Simulation summary

rVV10 predicts that ZrS3 (zirconium trisulphide) [No. 11] (-1% biaxial strain in the (001) plane) has an energy relative to the unstrained structure of 1.878 meV/atom and an average in-plane stress (tensile positive) of -1.429 GPa.

DFT-PBE predicts that B2N3Sc [No. 8] (+1% biaxial strain in the (001) plane) has an energy relative to the unstrained structure of 1.675 meV/atom and an average in-plane stress (tensile positive) of 3.280 GPa.

DFT-PBEsol predicts that rutile tin(IV) oxide [No. 136] (+2% biaxial strain in the (001) plane) has an energy relative to the unstrained structure of 7.736 meV/atom and an average in-plane stress (tensile positive) of 4.750 GPa.

DFT-PBEsol predicts that As4CsFe4Rb [No. 65] (-1.2% biaxial strain in the (100) plane) (remark: doubtful: it includes the strain energy of another functional's geometry) has an energy relative to the unstrained structure of -3.912 meV/atom.

DFT-r2SCAN predicts that Al2GaN3 [No. 156] (+3% shear strain between [11-20] and [1-100]) has an energy relative to the unstrained structure of 4.379 meV/atom and a shear component of the stress tensor of 4.282 GPa.

EAM (force field) gives Co2Fe2Pd [No. 107] (+0.75% biaxial strain in the (100) plane) an energy relative to the unstrained structure of 0.475 meV/atom and an average in-plane stress (tensile positive) of 0.848 GPa.

SevenNet-0 (machine-learned potential) gives AuLi2AsTe4 [P-42m] (-2.4% biaxial strain in the (110) plane) an energy relative to the unstrained structure of 1.879 meV/atom and an average in-plane stress (tensile positive) of -0.421 GPa.

GFN1-xTB (tight binding) gives Ge2SiSn [No. 122] (-1.5% biaxial strain in the (001) plane) an energy relative to the unstrained structure of 3.596 meV/atom and an average in-plane stress (tensile positive) of -1.544 GPa.

DFT-PBEsol gives Ge3Si4Sn [No. 6] (-2% biaxial strain in the (001) plane) an energy relative to the unstrained structure of 9.782 meV/atom and an average in-plane stress (tensile positive) of -3.461 GPa.

DFT-PBE gives diamond (carbon) (+2.4% biaxial strain in the (001) plane) an energy relative to the unstrained structure of 22.03 meV/atom and an average in-plane stress (tensile positive) of 24.32 GPa.

PET-MAD-S 1.6 (machine-learned potential) gives an isolated sheet of TaS2 (tantalum disulphide) (+0.75% biaxial strain in its plane) an energy relative to the unstrained structure of 0.823 meV/atom and an average in-plane stress σ2D (+ tensile, − compressive) of 0.526 N/m.

MACE-MPA-0 (machine-learned potential) gives NbRu2Ti [No. 123] (-1% biaxial strain in the (001) plane) an energy relative to the unstrained structure of 1.151 meV/atom and an average in-plane stress (tensile positive) of -1.218 GPa.

r2SCAN+rVV10 predicts that tetradymite-type Sb2SeTe2 [No. 166] (+1% biaxial strain in the (0001) plane) has an energy relative to the unstrained structure of 1.535 meV/atom and an average in-plane stress (tensile positive) of 0.811 GPa.

DFT-PBEsol gives an isolated sheet of ZrNCl (zirconium chloronitride) (-2.4% biaxial strain in its plane) an energy relative to the unstrained structure of 16.14 meV/atom and an average in-plane stress σ2D (+ tensile, − compressive) of -4.513 N/m.

SevenNet-0 (machine-learned potential) gives Au4KLaO8 [No. 82] (+2% biaxial strain in the (001) plane) an energy relative to the unstrained structure of 4.294 meV/atom and an average in-plane stress (tensile positive) of 2.232 GPa.

DFT-r2SCAN gives N4NbO4Ta3 [No. 8] (-1% biaxial strain in the (100) plane) an energy relative to the unstrained structure of 3.135 meV/atom and an average in-plane stress (tensile positive) of -3.522 GPa.